With scalar-relativistic LDA, we obtain for a single gas-phase pair of neutral Sb and Bi atoms (classical trajectories on the repulsive branch of the lowest potential curve found, at the stated c.m. energy) (remark: not checked against measurements) a momentum-transport cross section for collisions at 100 eV of 6.02 Å², a momentum-transport cross section for collisions at 300 eV of 3.99 Å², a momentum-transport cross section for collisions at 1000 eV of 2.34 Å² and a momentum-transport cross section for collisions at 3000 eV of 1.30 Å².

Calculations on a single gas-phase pair of neutral Cu and I atoms (classical trajectories on the repulsive branch of the lowest potential curve found, at the stated c.m. energy) with scalar-relativistic PBE0 (remark: not checked against measurements) yield a momentum-transport cross section for collisions at 100 eV of 4.32 Å², a momentum-transport cross section for collisions at 300 eV of 2.81 Å², a momentum-transport cross section for collisions at 1000 eV of 1.58 Å² and a momentum-transport cross section for collisions at 3000 eV of 0.832 Å².

Calculations on a single gas-phase pair of neutral Y and Sb atoms (classical trajectories on the repulsive branch of the lowest potential curve found, at the stated c.m. energy) with scalar-relativistic Hartree-Fock (remark: not checked against measurements) yield a momentum-transport cross section for collisions at 100 eV of 5.67 Å², a momentum-transport cross section for collisions at 300 eV of 3.44 Å², a momentum-transport cross section for collisions at 1000 eV of 1.88 Å² and a momentum-transport cross section for collisions at 3000 eV of 0.996 Å².

With scalar-relativistic ωB97M-V, we obtain for a single gas-phase pair of neutral F and Hf atoms (classical trajectories on the repulsive branch of the lowest potential curve found, at the stated c.m. energy) (remark: not checked against measurements) a momentum-transport cross section for collisions at 100 eV of 2.90 Å², a momentum-transport cross section for collisions at 300 eV of 1.80 Å², a momentum-transport cross section for collisions at 1000 eV of 0.958 Å² and a momentum-transport cross section for collisions at 3000 eV of 0.472 Å².

With scalar-relativistic MP2, we obtain for a single gas-phase pair of neutral As and Rb atoms (classical trajectories on the repulsive branch of the lowest potential curve found, at the stated c.m. energy) (remark: not checked against measurements) a momentum-transport cross section for collisions at 100 eV of 4.52 Å², a momentum-transport cross section for collisions at 300 eV of 2.72 Å², a momentum-transport cross section for collisions at 1000 eV of 1.45 Å² and a momentum-transport cross section for collisions at 3000 eV of 0.762 Å².

Calculations on a single gas-phase pair of neutral S and Cd atoms (classical trajectories on the repulsive branch of the lowest potential curve found, at the stated c.m. energy) with scalar-relativistic MP2 (remark: not checked against measurements) yield a momentum-transport cross section for collisions at 100 eV of 3.84 Å², a momentum-transport cross section for collisions at 300 eV of 2.38 Å², a momentum-transport cross section for collisions at 1000 eV of 1.27 Å² and a momentum-transport cross section for collisions at 3000 eV of 0.614 Å².

With scalar-relativistic MP2, we obtain for a single gas-phase pair of neutral Te and Hf atoms (classical trajectories on the repulsive branch of the lowest potential curve found, at the stated c.m. energy) (remark: not checked against measurements) a momentum-transport cross section for collisions at 100 eV of 5.69 Å².

With scalar-relativistic MP2, we obtain for a single gas-phase pair of neutral Li and Bi atoms (classical trajectories on the repulsive branch of the lowest potential curve found, at the stated c.m. energy) (remark: not checked against measurements) a momentum-transport cross section for collisions at 100 eV of 2.49 Å², a momentum-transport cross section for collisions at 300 eV of 1.34 Å², a momentum-transport cross section for collisions at 1000 eV of 0.584 Å² and a momentum-transport cross section for collisions at 3000 eV of 0.244 Å².